DFT results

1. SmRh3C [Pm-3m]: DFT (r2SCAN) volume 14.6 Å³/atom